Simulation summary

CH3CO adsorbed on Ir(111) precovered with 7.8 CO per nm², 1.03 nm² cell / r2SCAN+rVV10//rev-vdW-DF2 (remark: the same calculation in rev-vdW-DF2 missed its lab check on clean surfaces; the layer rearranges into a higher form than its reference, and a lower one may exist) / energy of formation from CH4(g), H2O(g) and H2(g) 1.77 eV / adsorption energy difference from the bare surface (positive if weaker) 0.40 eV